Computed values

We ran G0W0@ωB97X-D3(BJ)//ωB97X-D3(BJ) on gaseous NsBu2 (name: di-sec-butylaminyl radical) (remark: not checked against measurements) and found that its binding energy of occupied level 1 (counted from the highest, with levels of like energy grouped) is 9.1 eV, its binding energy of occupied level 2 (counted from the highest, with levels of like energy grouped) is 9.4 eV, its binding energy of occupied level 3 (counted from the highest, with levels of like energy grouped) is 10.0 eV, its binding energy of occupied level 4 (counted from the highest, with levels of like energy grouped) is 11.3 eV, its binding energy of occupied level 5 (counted from the highest, with levels of like energy grouped) is 11.9 eV and its binding energy of occupied level 6 (counted from the highest, with levels of like energy grouped) is 12.1 eV.

We ran G0W0@ωB97X-D3(BJ)//ωB97X-D3(BJ) on gaseous RuI(CO)3 (name: tricarbonyliodoruthenium) (remark: not checked against measurements) and found that its binding energy of occupied level 1 (counted from the highest, with levels of like energy grouped) is 8.6 eV, its binding energy of occupied level 2 (counted from the highest, with levels of like energy grouped) is 8.7 eV, its binding energy of occupied level 3 (counted from the highest, with levels of like energy grouped) is 9.9 eV, its binding energy of occupied level 4 (counted from the highest, with levels of like energy grouped) is 9.9 eV, its binding energy of occupied level 5 (counted from the highest, with levels of like energy grouped) is 10.1 eV and its binding energy of occupied level 6 (counted from the highest, with levels of like energy grouped) is 10.2 eV.